At the transition-state theory with Eckart tunneling on CCSD(T)//ωB97X-D3(BJ) level, the gas-phase proton-transfer reaction SiH2ClOCH3 + CH3OH → SiH2(OCH3)2 + HCl (remark: the same calculation in ωB97M-V missed its lab check on rates; part of the path wasn't followed, so the barrier may be higher) shows a base-10 logarithm of the limiting high-pressure rate constant k∞ in cm³ molecule⁻¹ s⁻¹ at 100 °C of -22.3, a base-10 logarithm of the limiting high-pressure rate constant k∞ in cm³ molecule⁻¹ s⁻¹ at 200 °C of -20.8, a base-10 logarithm of the limiting high-pressure rate constant k∞ in cm³ molecule⁻¹ s⁻¹ at 300 °C of -19.7 and a base-10 logarithm of the limiting high-pressure rate constant k∞ in cm³ molecule⁻¹ s⁻¹ at 400 °C of -19.0.
According to RPBE//rev-vdW-DF2, the reaction OH* → H* + O* on Ru/Si-terminated CsCl-type RuSi(110) precovered with 12.3 Si per nm² (simulation cell of 0.97 nm² in the surface plane) has a transition-state energy relative to the adsorbed reactant of 0.74 eV, an Ea of the reverse step, with the products adsorbed apart as the reference of 1.85 eV and a transition-state energy relative to that on the clean surface, both referenced to the gas phase of -1.13 eV.
At the PBEsol ΔSCF on r²SCAN+rVV10 geometries level, a C atom (in CH3; bonded to 3 H, and to Al of the surface) of reacted GaMe3 (split into C2H6Ga (on O) and CH3 (on Al)) on bare a-Al2O3 (coverage 0.90 × 10¹⁴ cm⁻²) (remark: not checked against measurements; one small patch, and a learned potential made the glass; other products may be lower) shows a ΔEB(C 1s) relative to gas-phase TMGa (C bound to 3 H and Ga) of -0.79 eV.
According to r2SCAN meta-GGA, cleavage through a sheet of Ag on Cu sites in the (111) plane of Cu (Fm-3m) (6.03 Ag per nm² or 1 per 3 primitive cells of the plane, neutral cell, cut between atomic planes 2.06 Å apart, with Ag on the relaxed surface after cleaving) has a QTAIM atomic charge q(Ag) of -0.11 e, a d_min(Ag-Cu) of 2.559 angstrom and a z(Ag) − z(topmost host atom) of 0.40 angstrom.
At the r2SCAN meta-GGA level, the Hf–N complex (Hf_{Y}–N_{O}) in cubic yttrium oxide (Ia-3, No. 206) (charge-state-specific ground-state geometry) (remark: the supercell may bias an open shell's anisotropy; unreliable, as a carrier is only weakly bound; not checked against measurements) shows a lowest principal elastic dipole moment at charge -1 and EF = Ev (positive sign: defect expands the lattice) of -3.9 eV, an intermediate principal value of the elastic dipole tensor (positive = expansive) for charge state -1, Fermi level at the VBM of -1.8 eV and a maximum principal elastic dipole, charge -1, EF − E_VBM = 0 (positive for expansion) of -0.9 eV.
According to rev-vdW-DF2, MoI4(ads) on CH3-precovered Mo(110) with a CH3 areal density of 7.1 × 10^14 cm⁻² (simulation cell of 1.12 nm² in the surface plane) (remark: this method missed its lab check on clean surfaces; the layer rearranges into a higher form than its reference, and a lower one may exist; an adsorbed state may be short-lived) has a chemisorption or physisorption energy (negative if bound) of -1.26 eV.
At the r2SCAN meta-GGA level, an O3≡Si• dangling bond near the SiO2/Si0.75Ge0.25(001) interface, with the Si0.75Ge0.25 pseudomorphically strained to Si (3.6 Å into the amorphous SiO2 from interface 2, total charge 0, reaction: Si-H + NH3 → Si-NH2 + H2) (remark: one path at one site in one model; the reactants have a lower arrangement; not checked against measurements) shows an initial-state energy relative to the isolated neutral passivated site and gas-phase NH3 of -0.01 eV.
At the DD-PBE0 on HSE06 geometries level, the C–Hf complex (C_{Si}–Hf_{Si}) in α-quartz silica (charge +1, spin 1/2, about C1 symmetry, nucleus: O with 1 C at 1.30 Å and 1 Si at 1.69 Å, 2.74 Å from the atom with the most spin) shows an isotropic part of the ¹⁷O hyperfine tensor of -9.04 MHz, a uniaxial hyperfine constant b of the oxygen-17 nucleus (A∥ = a + 2b) of -2.01 MHz, a ¹⁷O CQ of -9.15 MHz and a ∫(ρ↑ − ρ↓) dV over the atom's Voronoi cell of 0.011 electrons.
According to HSE06 hybrid DFT, a Pt atom occupying a Zn lattice site (Pt_{Zn}) in rhombohedral indium gallium zinc oxide (ZnInGaO4) (R3m, No. 160) (remark: spin-orbit coupling matters here, and is left out; less sure for a partly filled d or f shell; the host's gap may be too narrow) has an E(2+/3+) - E_VBM of 0.32 eV.
At the r²SCAN+rVV10//rev-vdW-DF2 level, Mo(HBr)NBr2* dissociation to MoNBr2* + HBr* on β-Mo2N(001) (Mo/N termination) (remark: this method puts whole depositions too far uphill; a bond is so stretched that an adsorbate may be little more than its pieces) shows an energy of reaction with all species adsorbed separately of 0.01 eV.
According to PBE0-D3(BJ)//ωB97X-D3(BJ), the gas-phase protolysis TiH3Br + H2 → TiH4 + HBr (remark: the same calculation in ωB97M-V missed its lab check on transition metals' reaction enthalpies) has a reaction enthalpy ΔHr (298 K) of 200.8 kJ/mol.
At the optB86b-vdW on r²SCAN geometries level, a Ca atom occupying a Ti lattice site (Ca_{Ti}) in tetragonal dititanium nitride (Ti2N) (P42/mnm, No. 136) (remark: not checked against measurements) shows a Ca impurity formation energy, referenced to bulk Ca and bulk Ti of 2.85 eV.
At the RPBE ΔSCF on r²SCAN+rVV10 geometries level, a Si atom (bonded to 2 H and 2 N) of intact adsorbed SiH2(NMe2)2 on 0.25 ML O(fcc)/Ir(111)-(2×2) (coverage 0.98 × 10¹⁴ cm⁻²) (remark: not checked against measurements; at best metastable, as a reacted form is lower) shows a core-level Si 2p3/2 binding-energy shift (relative to Si bonded to 2 H and 2 N in gaseous SiH2(NMe2)2, after adding the adsorbate-free surface's work function) of 0.12 eV.
At the PBEsol + defect scattering theory level, P on Si's site near Si on Co's site in cubic cobalt monosilicide (CoSi) (P213, No. 198) (remark: not checked against measurements; only the initial slope, as a whole at.% may add far less; another form has nearly the same energy; may not be converged with the cell's size) shows a specific residual resistivity (dilute limit) of 3260 μΩ cm per at.%.
According to HSE06 hybrid DFT, interstitial H (charge 0; as a hydroxyl; nearest metals Ga at 2.1 Å, Ga at 2.4 Å, Zn at 2.4 Å, Ga at 2.6 Å and Ga at 3.3 Å) in amorphous multicomponent oxide with In, Ga and Zn cations in a mole ratio of 1:4:1 (remark: not checked against measurements; a learned potential made the glass; it may ionize in a larger cell) has an energy of this form relative to the mean of the charge states either side, positive when it is never stable, counting only the hydride at -1 of 1.41 eV.
At the r²SCAN+rVV10 level, the ligand transfer F* + Si(CH3)3(NMe2) → NMe2* + SiF(CH3)3, which hands NMe2 to a top Zr atom (originally bonded to 5 F and 3 O) on fluorine-terminated m-ZrO2(-111) with a F surface density of 18.0 nm⁻² (lateral cell area of 1.33 nm²) (remark: the starting site has a lower form; the surface is metastable, as it has a lower form) shows a Bader charge on the reacting Zr atom in the transition state of 2.73 e, a Bader charge on the reacting F atom in the transition state of -0.82 e, a Bader charge on the reacting Si atom in the transition state of 2.96 e and a Bader charge on the reacting N atom in the transition state of -1.26 e.
At the r²SCAN+rVV10 level, Li/Y co-substituted ZnO in the layered hexagonal phase, kept flat, with cation-site fractions of 8.33% and 8.33%, respectively (0 GPa, Zn40Li4Y4O48 quasirandom supercell, single configuration) (remark: not checked against measurements) shows a total energy difference with respect to the wurtzite phase of 63.2 meV per formula unit.
According to r2SCAN meta-GGA, an O atom (bonded to 2 In and 1 Ga at 1.87 to 2.08 Å) in amorphous ternary oxide containing indium and gallium in a mole ratio of 2 to 1 (pristine, quenched model 4) (remark: such values missed their lab check; a learned potential made the glass) has an oxygen-17 quadrupolar coupling C_Q of 5.04 MHz and a quadrupole asymmetry parameter η of 0.39.
At the r²SCAN+rVV10+SOC level, As substitutional at the Se site of freestanding single-layer 1T-SnSe2 (remark: the same atoms are lower as another defect; such values missed their lab check) shows an E(+/2+) - E_VBM of -0.66 eV, an E_CBM - E(+/2+) of 1.74 eV, a defect level ε(+2/+1) with respect to the vacuum level of -6.96 eV, an E(-/+) - E_VBM of 0.58 eV, an E_CBM - E(-/+) of 0.49 eV and a defect level ε(+1/-1) with respect to the vacuum level of -5.71 eV.
According to r2SCAN meta-GGA, near-interfacial nitrogen vacancy in the Al2O3/GaN(0001) system (3.5 Å into the GaN from interface 2, the N face, (000-1), of GaN against Al2O3, total charge +2, reaction: H in the N vacancy → the vacancy + H on a nearby anion) (remark: one path at one site in one model; only H's modes are counted; not checked against measurements) has a ZPE(TS) − ZPE(initial state), H isotope of 0.004 eV, a zero-point energy correction to the forward activation energy, with deuterium of 0.003 eV, a ZPE(transition state) − ZPE(final state) for hydrogen of -0.160 eV, a ZPE correction to the reverse activation energy (D) of -0.113 eV, a ΔE_ZPE (reaction, H) of 0.165 eV and a ΔE_ZPE (reaction, D) of 0.116 eV.
According to r2SCAN meta-GGA, the Al–N complex (Al_{Zr}–N_{O}) in ordered Hf0.5Zr0.5O2 (Pc, No. 7) (polar orthorhombic phase, Hf and Zr in alternate (001) planes, charge +3, at a 3-fold site of O, C1 symmetry, atom: the defect's Al, with 4 O, 1 N, 1 Hf and 1 Zr as neighbours) has a largest principal self-force constant with all other atoms frozen of 31.6 eV/Å², a self-force constant along the middle principal axis with the rest of the lattice frozen of 21.9 eV/Å² and a smallest eigenvalue of the on-site force-constant matrix with all other atoms held fixed of 13.4 eV/Å².
At the r2SCAN meta-GGA level, cubic zirconium nitride (ZrN) (Fm-3m, No. 225) (compressed along the [100] axis, cell otherwise free to relax) (remark: not checked against measurements; in r2SCAN an instability sets in before the peak) shows an ideal compressive strength σc (first local maximum in true stress) of 359.6 GPa, a compressive engineering strain at peak stress of 23.5 % and an ideal strength normalized by Young's modulus of 0.725.
At the LAK on r²SCAN geometries level, an In atom (bonded to 6 O; 3.39 Å from the defect) at interstitial H (charge -1; as H on metal; nearest metals In at 1.9 Å, In at 2.0 Å, In at 2.9 Å, In at 3.1 Å and In at 3.3 Å) in amorphous ternary oxide containing indium and zinc in a mole ratio of 5 to 1 (remark: such values missed their lab check, which had only other elements; a learned potential made the glass; usually not the lowest form at this charge; includes a lasting rearrangement of the glass) shows a C_Q(¹¹⁵In) of -146 MHz.
At the RPBE//r²SCAN+rVV10 level, the reaction O(surface) + F2(g) → 2 F(surface) + 1/2 O2(g) on F-substituted hexagonal La2O3(0001), initially bare, with 1.7 O per nm² each swapped for 2 F (lateral cell area of 1.20 nm²) (remark: not checked against measurements) shows an average reaction energy from zero to this coverage of -5.16 eV.
At the r²SCAN ΔSCF level, In on Cd's site next to a vacancy of Te in zinc-blende CdTe (F-43m) (charge -1, atom: Cd with 1 Cd at 2.78 Å and 3 Te at 2.95 to 3.24 Å, 2.1 Å from the defect) (remark: such values missed their lab check, which had only other elements) shows a change in cadmium 3d binding energy from its perfect-crystal value of -0.64 eV, a Cd 3d initial-state CLS vs. defect-free bulk of -0.53 eV and a core-hole screening component of the cadmium 3d XPS chemical shift vs. the defect-free crystal of -0.11 eV.
At the r²SCAN+rVV10//rev-vdW-DF2 level, the reaction Co(tmeda)* → Co(CH3N(CH3)CH2CHN(CH3)CH3)* + H* on Co/Si-terminated CoSi2(110) (tmeda: tetramethylethylenediamine) (remark: the same calculation in rev-vdW-DF2 missed its lab check) shows a transition-state energy relative to the adsorbed reactant of 0.80 eV.
At the G0W0@ωB97X-D3(BJ)//ωB97X-D3(BJ) level, gaseous BeI2 (name: beryllium diiodide) shows an ionisation energy of occupied level 1, counted from the highest, degenerate levels grouped of 10.2 eV.
At the LAK on r²SCAN geometries level, an O atom (bonded to 1 Ga and 2 Zn; 3.65 Å from the defect) at interstitial H (charge -1; as a hydroxyl; nearest metals Zn at 2.5 Å, Ga at 2.6 Å, Ga at 2.6 Å, Zn at 2.7 Å and Zn at 2.9 Å) in amorphous ternary oxide containing gallium and zinc in a mole ratio of 1 to 1 (remark: such values missed their lab check; a learned potential made the glass; metals trap two of the electrons) shows an oxygen-17 quadrupolar coupling C_Q of 4.97 MHz.
At the HSE06 on r²SCAN+rVV10 geometries level, polar orthorhombic HfO2 (space group 29) with cation-site Lu at 6.25% and compensating O vacancies on 1.56% of the O sublattice (polar-phase (111) in-plane lattice, ε∥ = +2%, this phase in its lowest-energy epitaxial orientation, single quasirandom Hf30Lu2O63 supercell) (remark: not checked against measurements) shows a highest occupied level relative to that of the polar Pca2_1 film, aligned at the anions of 0.00 eV and a conduction band edge relative to that of the polar Pca21 film, with levels aligned at the anions of 0.00 eV.
At the rev-vdW-DF2 level, SiHN(CH2CH(CH3)(O))(CH3)2* → dmap* + SiH* on Ni(111) (dmap: 1-dimethylamino-2-propoxide) (remark: this method missed its lab check) shows a transition-state energy relative to the adsorbed reactant of 0.27 eV.
According to r2SCAN meta-GGA, the As primary knock-on atom (PKA) in cubic aluminum arsenide (AlAs) (F-43m, No. 216) (struck atom bonded to 4 Al, 14.3 eV transferred, single event, 144 atoms per cell, 0 K, initial momentum along [1 0.08 0.09], 55° off the direction to a bonded atom, Al lying 4.5 Å downrange at a lateral offset of 1.5 Å) (remark: not checked against measurements) has a highest potential energy of any trajectory frame, referenced to the ideal crystal of 11.63 eV.
At the harmonic transition-state theory on optB88-vdW//rev-vdW-DF2 level, the SiH3SiHSiH3–H bond-breaking step Si3H8* → SiH3SiHSiH3* + H* on Si-terminated t-WSi2(112) with 4.8 CH3 nm⁻² preadsorbed (simulation cell of 1.24 nm² in the surface plane) (remark: the same calculation in rev-vdW-DF2 missed its lab check on clean surfaces' barriers; the layer rearranges into a higher form than its reference, and a lower one may exist; the barrier may be too high, as the path starts above the reactants' lowest state; the surface itself rearranges) shows a common logarithm of the rate constant of the back reaction in s⁻¹ per site, at 300 °C and unit coverages of 3.0.